Calculated properties

Task: estimate the PET-MAD-S 1.6 (machine-learned potential) result for SnAuLi₂ (No. 216).
Answer: min. optical phonon freq. at Γ (imag. as negative) 112.0 1/cm

Q: What does EAM (force field) give for Mo₂W₂Ta (No. 139)?
A: The volume per atom is 16 Å3/atom.

Q: What does SevenNet-l3i5 (machine-learned potential) give for Ge₇C (No. 215)?
A: The bulk elastic modulus is 62 GPa.

Task: estimate the PET-MAD-S 1.6 (machine-learned potential) result for SrMg (Pm-3m) (at 1 GPa) (remark: without LO-TO splitting).
Answer: maximum zone-center phonon frequency (no LO-TO splitting) 180 1/cm

Q: What does optB86b-vdW give for Ge3C (P-4m2)?
A: The average DOS within approximately ±0.2 eV of the Fermi level is 0.122 states/eV per atom.

Q: What does rev-vdW-DF2 give for cubic strontium tin oxide (+2% uniaxial strain along [001])?
A: The ΔE vs. the undeformed cell is 3.880 meV/atom and the uniaxial tensile stress (negative in compression) is 4.327 GPa.

Q: What does GFN1-xTB (tight binding) give for Ni₃RuSi₄ (No. 6)?
A: The isotropic shear modulus μ (Hill approximation) is 41.60 GPa, the VRH-averaged elastic modulus E is 110.3 GPa, the ν_VRH is 0.325, the speed of sound (longitudinal, polycrystalline) is 5.303 km s⁻¹, the speed of sound (shear waves, polycrystal) is 2.699 km s⁻¹ and the Debye characteristic temperature from elastic data is 372.2 K.

Task: estimate the MACE-MPA-0 (machine-learned potential) result for ordered Sn₀.₂₅Si₀.₇₅O₂ (No. 42).
Answer: min. optical phonon freq. at Γ (imag. as negative) -136.5 1/cm

Q: What does HSE06 hybrid DFT give for a two-dimensional structure of indium(II) telluride (on the lattice of InSe)?
A: The electron affinity (EA) is 3.4 eV.

Task: estimate the PBE+D3(BJ) result for Ga₂SiTe (No. 156) (-1% biaxial strain in the (0001) plane).
Answer: strain perpendicular to the (0001) plane 0.339 %

Task: estimate the DFT (PBE) result for molybdenum iron boride (No. 26).
Answer: lattice parameter along the a axis 3.154 Å, length of lattice vector b 5.779 Å and c-axis length 5.752 Å

Task: estimate the revTPSS result for Au₃Zn₃Si₂ (No. 47) (at 8 GPa) (remark: doubtful: the k-mesh, or the interpolation on it, may be too coarse).
Answer: average DOS within approximately ±0.2 eV of the Fermi level 0.324 states/eV per atom

Task: estimate the DFT (PBE) result for IrCo2 (C2/c) (-0.75% biaxial strain in the (001) plane) (remark: doubtful).
Answer: magnetic moment per atom 1.1 Bohr magnetons per atom

Q: What does PET-OMat-S (machine-learned potential) give for AgCuCoSn (F-43m)?
A: The volume per atom is 15 Å3/atom.

Q: What does HSE06 hybrid DFT give for Al5NAs4 (R3m)?
A: The calculated electronic band gap is 0.5 eV.

Task: estimate the DFT (PBE) result for ordered AgIn₀.₅Ga₀.₅Te₂ (No. 40).
Answer: average DOS within approximately ±0.4 eV of the Fermi level 0.197 states/eV per atom and energy relative to the I4̄ ordering 46.37 meV/atom